Calculated properties

Calculations on an additional He atom in a-MoN (in one cell, at the highest saddle of the easiest endless path, with nearby atoms Mo 1.83, N 1.84, N 1.96, N 1.99, Mo 2.27 Å away) with DFT-r2SCAN (remark: a learned potential made the glass) yield a He imaginary frequency, lowest of 3 modes, frozen-host approximation of 477 1/cm, a frequency of the second-lowest of the three helium vibrational modes with the host held fixed of 840 1/cm and a ν<sub>max</sub> of the three He modes (host fixed) of 1103 1/cm.
With optB88-vdW//rev-vdW-DF2, we obtain for the reaction cyclo[CH2CH2CH2CH2CH2CH]* → cyclo[CH2CH2CH2CH2CHCH]* + H* on Mo/Si-terminated tetragonal MoSi2(110) (remark: not checked against measurements) a reaction energy relative to isolated adsorbed species, without coadsorbate interactions of 0.01 eV.
With PBEsol on HSE06 geometries, we obtain for Mo<sub>i</sub> in wurtzite GaN (charge +3, spin 3/2, about Cs symmetry, nucleus: Ga with 4 N at 1.94 to 1.96 Å, 3.89 Å from the atom with the most spin) a ⁶⁹Ga quadrupole coupling constant of 10.5 MHz and a net unpaired spin inside the atomic Voronoi polyhedron of 0.015 electrons.
Calculations on a Ga atom (bonded to 5 O; to 4 O without the defect; 2.35 Å from the defect) at interstitial H (charge -1; as a hydroxyl; nearest metals Ga at 2.4 Å, Ga at 2.6 Å, In at 2.7 Å, Ga at 2.9 Å and In at 2.9 Å) in amorphous oxide of In and Ga in the atomic ratio 1:2 with HSE06 on r²SCAN geometries (remark: such values missed their lab check; a learned potential made the glass; metals trap two of the electrons, and in HSE06 such forms are almost never as stable as charge +1; includes a lasting rearrangement of the glass) yield a C_Q(⁷¹Ga) of 19.4 MHz.